Within r2SCANh, β-digallium triselenide is found to have a static dielectric constant ε0 of 10.0.